According to DFT-HSE06, tetragonal (P42/nmc) ZrO2 with Be on 6.25% of the cation sites and compensating vacancies on 3.12% of the O sites (stress-free, one quasi-random Zr30Be2O62 cell) (remark: the same calculation in r2SCAN+rVV10 missed its lab check; the tetragonal cell is distorted, and is tetragonal only on average) has a mean static dielectric constant at fixed strain of 29.8, a lowest principal low-frequency permittivity at constant strain, electronic plus ionic of 20.2, an intermediate principal clamped static permittivity ε^S of 27.1 and a largest eigenvalue of the static dielectric tensor at fixed strain of 42.2.

According to DFT-PBEsol, tetragonal (P42/nmc) Hf0.5Zr0.5O2 with Si on 6.25% of the cation sites (stress-free, one quasi-random Hf15Zr15Si2O64 cell) (remark: the same calculation in r2SCAN+rVV10 missed its lab check; the tetragonal cell is distorted, and is tetragonal only on average; the cell is held, and may deform if free; functionals disagree widely) has a mean static dielectric constant at fixed strain of 121.0, a lowest principal low-frequency permittivity at constant strain, electronic plus ionic of 20.9, an intermediate principal clamped static permittivity ε^S of 51.0 and a largest eigenvalue of the static dielectric tensor at fixed strain of 291.0.

At the DFT (LDA) level, tetragonal (P42/nmc) HfO2 with Sn on 6.25% of the cation sites (clamped to the polar phase's (001) plane at -2% biaxial strain, in its own lowest orientation, one quasi-random Hf30Sn2O64 cell) (remark: the same calculation in r2SCAN+rVV10 missed its lab check; the tetragonal cell is distorted, and is tetragonal only on average) shows a mean static dielectric constant at fixed strain of 30.8, an out-of-plane static permittivity at constant strain, with the four-fold axis perpendicular to the film of 17.8, a lowest principal low-frequency permittivity at constant strain, electronic plus ionic of 17.7, an intermediate principal clamped static permittivity ε^S of 36.2 and a largest eigenvalue of the static dielectric tensor at fixed strain of 38.5.

At the DFT (LDA) level, monoclinic ZrO$_{2}$, space group P21/c, with Si substituted on 6.25% of the cation sublattice (+3% biaxial strain relative to the polar phase's (001) plane, lowest-energy orientation for this phase, one Zr$_{30}$Si$_{2}$O$_{64}$ SQS cell) (remark: not checked against measurements) shows a mean static dielectric constant at fixed strain of 18.9, a clamped out-of-plane static permittivity, with the long and twofold axes both in the film plane of 20.5, a one third of the trace of the optical dielectric tensor of 5.15, a lowest principal low-frequency permittivity at constant strain, electronic plus ionic of 16.6, an intermediate principal clamped static permittivity ε^S of 19.6 and a largest eigenvalue of the static dielectric tensor at fixed strain of 20.5.

At the DFT (LDA) level, aluminum and tantalum co-doped ZrO$_{2}$, monoclinic P21/c polymorph, 3.12% and 3.12% of cation sites respectively (fully relaxed Zr$_{30}$AlTaO$_{64}$ supercell, one special quasi-random structure) shows a mean static dielectric constant at fixed strain of 19.7, a lowest principal low-frequency permittivity at constant strain, electronic plus ionic of 16.1, an intermediate principal clamped static permittivity ε^S of 20.6 and a largest eigenvalue of the static dielectric tensor at fixed strain of 22.4.

At the DFT-HSE06 level, polar orthorhombic (Pca21) HfO2 with N on 1.56% of the anion sites and F on 1.56% of the anion sites (supercell of Hf$_{32}$O$_{62}$NF, σ$_{ij}$ = 0 for all components) shows a mean static dielectric constant at fixed strain of 20.6, a κ along the long axis a (static, fixed strain) of 18.4, an ε$_{22}$(0), electronic plus ionic, at fixed strain of 22.0 and a clamped static relative permittivity along the polar axis c of 21.5.

At the r2SCAN+rVV10 level, nickel-doped tetragonal HfO$_{2}$ (space group P42/nmc) with Ni on 6.25% of its cation sites and compensating vacancies on 3.12% of its O sites (fully relaxed Hf$_{30}$Ni$_{2}$O$_{62}$ supercell, one special quasi-random structure) (remark: this method missed its lab check; the tetragonal cell is distorted, and is tetragonal only on average; functionals disagree widely) shows a mean static dielectric constant at fixed strain of 30.9, a lowest principal low-frequency permittivity at constant strain, electronic plus ionic of 18.9, an intermediate principal clamped static permittivity ε^S of 30.1 and a largest eigenvalue of the static dielectric tensor at fixed strain of 43.6.

At the DFT (LDA) level, monoclinic (P21/c) ZrO2 with Sn on 18.8% of the cation sites (stress-free, one quasi-random Zr26Sn6O64 cell) shows a mean static dielectric constant at fixed strain of 19.4, a lowest principal low-frequency permittivity at constant strain, electronic plus ionic of 15.8, an intermediate principal clamped static permittivity ε^S of 19.7 and a largest eigenvalue of the static dielectric tensor at fixed strain of 22.6.

According to DFT (LDA), tetragonal P42/nmc ZrO$_{2}$ with Gd substituting 12.5% of the cation sites and F substituting 6.25% of the anion sites (fully relaxed Zr$_{28}$Gd$_{4}$O$_{60}$F$_{4}$ supercell, one special quasi-random structure) (remark: the same calculation in r2SCAN+rVV10 missed its lab check) has a mean static dielectric constant at fixed strain of 36.3, a lowest principal low-frequency permittivity at constant strain, electronic plus ionic of 23.7, an intermediate principal clamped static permittivity ε^S of 40.1 and a largest eigenvalue of the static dielectric tensor at fixed strain of 45.0.

At the DFT-PBEsol level, Pca2₁ ZrO$_{2}$ with 6.25% Al on cation sites and compensating vacancies on 1.56% of O sites, dopants filling adjacent cation planes perpendicular to the b axis in turn (supercell of Zr$_{30}$Al$_{2}$O$_{63}$, σ$_{ij}$ = 0 for all components) shows a mean static dielectric constant at fixed strain of 28.0, a κ along the long axis a (static, fixed strain) of 21.3, an ε$_{22}$(0), electronic plus ionic, at fixed strain of 29.5 and a clamped static relative permittivity along the polar axis c of 33.1.

According to DFT (LDA), a (101) superlattice of rutile TiO2 and SnO2 (1 and 1 cation planes in turn, stress-free, space group Pc, the ideal rutile cell's axes, single domain at 0 K and fixed strain) (remark: the same calculation in r2SCAN+rVV10 missed its lab check; the cell is polar, so this may be a frozen ferroelectric's response; undoped rutile TiO2 comes out much too soft) has an average static dielectric constant of 48.9, an ε$_{⊥}$(ω = 0) normal to the layers of 23.5, a total (electronic + ionic) dielectric constant along a of 49.5, a static relative permittivity along the b axis of 64.5 and a static k value in the c direction of 32.6.

At the r2SCAN+rVV10 level, O-deficient, Ca-doped monoclinic ZrO$_{2}$ (P21/c), 3.12% of cation sites holding Ca and 1.56% of O sites empty for charge neutrality (+1% biaxial strain relative to the polar phase's (001) plane, lowest-energy orientation for this phase, one Zr$_{31}$CaO$_{63}$ SQS cell) (remark: not checked against measurements) shows a mean static dielectric constant at fixed strain of 20.3, a strain-clamped static relative permittivity normal to the film, longest cell axis out of plane and unique twofold axis in plane of 16.8, a one third of the trace of the optical dielectric tensor of 4.84, a lowest principal low-frequency permittivity at constant strain, electronic plus ionic of 16.5, an intermediate principal clamped static permittivity ε^S of 21.9 and a largest eigenvalue of the static dielectric tensor at fixed strain of 22.4.

At the DFT-HSE06 level, tetragonal (P42/nmc) Hf0.5Zr0.5O2 with Y on 6.25% of the cation sites, Ce on 3.12% of the cation sites and compensating vacancies on 1.56% of the O sites (stress-free, one quasi-random Zr15Hf14Y2CeO63 cell) (remark: the same calculation in r2SCAN+rVV10 missed its lab check) shows a mean static dielectric constant at fixed strain of 45.0, a lowest principal low-frequency permittivity at constant strain, electronic plus ionic of 21.9, an intermediate principal clamped static permittivity ε^S of 47.0 and a largest eigenvalue of the static dielectric tensor at fixed strain of 66.1.

According to DFT (LDA), HfO$_{2}$ in the polar orthorhombic Pca2_1 structure with Al replacing 12.5% and Ge replacing 6.25% of the cations, charge-balanced by vacancies on 3.12% of the O sites (fully relaxed Hf$_{26}$Al$_{4}$Ge$_{2}$O$_{62}$ supercell, one special quasi-random structure) (remark: the polar phase is strongly distorted) has a mean static dielectric constant at fixed strain of 23.9, a κ along the long axis a (static, fixed strain) of 20.5, an ε$_{22}$(0), electronic plus ionic, at fixed strain of 26.2 and a clamped static relative permittivity along the polar axis c of 24.9.

According to r2SCAN+rVV10, silicon and tin co-doped HfO$_{2}$, monoclinic P21/c polymorph, 3.12% and 3.12% of cation sites respectively (fully relaxed Hf$_{30}$SiSnO$_{64}$ supercell, one special quasi-random structure) has a mean static dielectric constant at fixed strain of 17.3, a lowest principal low-frequency permittivity at constant strain, electronic plus ionic of 14.5, an intermediate principal clamped static permittivity ε^S of 17.5 and a largest eigenvalue of the static dielectric tensor at fixed strain of 19.8.

At the DFT (LDA) level, holmium-doped tetragonal Hf$_{0.5}$Zr$_{0.5}$O$_{2}$ (space group P42/nmc) with Ho on 6.25% of its cation sites and compensating vacancies on 1.56% of its O sites (fully relaxed Hf$_{15}$Zr$_{15}$Ho$_{2}$O$_{63}$ supercell, one special quasi-random structure) (remark: the same calculation in r2SCAN+rVV10 missed its lab check) shows a mean static dielectric constant at fixed strain of 38.5, a lowest principal low-frequency permittivity at constant strain, electronic plus ionic of 22.9, an intermediate principal clamped static permittivity ε^S of 43.1 and a largest eigenvalue of the static dielectric tensor at fixed strain of 49.6.

At the DFT-PBEsol level, polar orthorhombic (Pca21) HfO2 with Ca on 3.12% of the cation sites and compensating vacancies on 1.56% of the O sites ((111) film at -2% biaxial strain, one quasi-random Hf31CaO63 cell) (remark: not checked against measurements) shows a mean static dielectric constant at fixed strain of 21.3, a static relative permittivity ε$_{r}$ along the film normal at constant strain of 23.1, a one third of the trace of the optical dielectric tensor of 5.08, a κ along the long axis a (static, fixed strain) of 18.9, an ε$_{22}$(0), electronic plus ionic, at fixed strain of 22.6 and a clamped static relative permittivity along the polar axis c of 22.4.

According to DFT-PBEsol, m-Hf$_{0.5}$Zr$_{0.5}$O$_{2}$ (space group P21/c) with substitutional Nb at 12.5% of cation sites and N at 6.25% of anion sites (fully relaxed Hf$_{14}$Zr$_{14}$Nb$_{4}$O$_{60}$N$_{4}$ supercell, one special quasi-random structure) has a mean static dielectric constant at fixed strain of 21.7, a lowest principal low-frequency permittivity at constant strain, electronic plus ionic of 17.2, an intermediate principal clamped static permittivity ε^S of 23.4 and a largest eigenvalue of the static dielectric tensor at fixed strain of 24.5.

According to DFT-HSE06, ZrO$_{2}$, tetragonal, S.G. P42/nmc, cation sites 3.12% Y and 3.12% Ta (fully relaxed Zr$_{30}$YTaO$_{64}$ supercell, one special quasi-random structure) (remark: the same calculation in r2SCAN+rVV10 missed its lab check; functionals disagree widely) has a mean static dielectric constant at fixed strain of 62.9, a lowest principal low-frequency permittivity at constant strain, electronic plus ionic of 19.3, an intermediate principal clamped static permittivity ε^S of 74.1 and a largest eigenvalue of the static dielectric tensor at fixed strain of 95.4.

At the r2SCAN+rVV10 with PBEsol's Born charges and ε∞ level, perovskite SrTiO$_{3}$:Ca (7 Ca_Sr per 8 f.u.) (one quasi-random cell, stress-free, space group Pm, pseudocubic axes a ≤ b ≤ c, single domain at 0 K and fixed strain) (remark: this method missed its lab check; a very soft mode makes the permittivity uncertain along one axis; functionals disagree over twofold along one direction; functionals disagree on how polar it is; the cell is polar, so this may be a frozen ferroelectric's response; omits the quantum motion that keeps real SrTiO3 non-polar) shows an average static dielectric constant of 458, a total (electronic + ionic) dielectric constant along a of 343, a static relative permittivity along the b axis of 760 and a static k value in the c direction of 270.

At the DFT-r2SCAN level, O-deficient, Ba-doped monoclinic HfO$_{2}$ (P21/c), 3.12% of cation sites holding Ba and 1.56% of O sites empty for charge neutrality (0% biaxial strain relative to the polar phase's (111) plane, lowest-energy orientation for this phase, one Hf$_{31}$BaO$_{63}$ SQS cell) (remark: not checked against measurements; the monoclinic phase is strongly distorted) shows a mean static dielectric constant at fixed strain of 24.6, an ε$_{zz}$(0) at fixed strain, z along the film normal, long axis ≈55° and twofold axis ≈55° from z, z within its acute angle of 20.3, a one third of the trace of the optical dielectric tensor of 4.50, a lowest principal low-frequency permittivity at constant strain, electronic plus ionic of 16.1, an intermediate principal clamped static permittivity ε^S of 22.7 and a largest eigenvalue of the static dielectric tensor at fixed strain of 34.9.

At the DFT (LDA) level, monoclinic (P21/c) Hf$_{0.5}$Zr$_{0.5}$O$_{2}$ where La and Si occupy 12.5% and 6.25% of the cation sites and compensating vacancies occupy 3.12% of the O sites (fully relaxed Hf$_{13}$Zr$_{13}$La$_{4}$Si$_{2}$O$_{62}$ supercell, one special quasi-random structure) shows a mean static dielectric constant at fixed strain of 19.2, a lowest principal low-frequency permittivity at constant strain, electronic plus ionic of 17.1, an intermediate principal clamped static permittivity ε^S of 19.5 and a largest eigenvalue of the static dielectric tensor at fixed strain of 21.1.

At the DFT (LDA) level, monoclinic HfO$_{2}$ (P21/c) with 6.25% of its metal sites occupied by Sn and 1.56% of its O sites empty, the vacancies being uncompensated (fully relaxed Hf$_{30}$Sn$_{2}$O$_{63}$ supercell, one special quasi-random structure) (remark: not checked against measurements) shows a mean static dielectric constant at fixed strain of 18.2, a one third of the trace of the optical dielectric tensor of 5.12, a lowest principal low-frequency permittivity at constant strain, electronic plus ionic of 14.9, an intermediate principal clamped static permittivity ε^S of 19.0 and a largest eigenvalue of the static dielectric tensor at fixed strain of 20.9.

At the DFT-r2SCAN level, tetragonal (P42/nmc) ZrO2 with Ca on 3.12% of the cation sites and compensating vacancies on 1.56% of the O sites (stress-free, one quasi-random Zr31CaO63 cell) (remark: the same calculation in r2SCAN+rVV10 missed its lab check) shows a mean static dielectric constant at fixed strain of 52.8, a lowest principal low-frequency permittivity at constant strain, electronic plus ionic of 19.7, an intermediate principal clamped static permittivity ε^S of 65.9 and a largest eigenvalue of the static dielectric tensor at fixed strain of 72.7.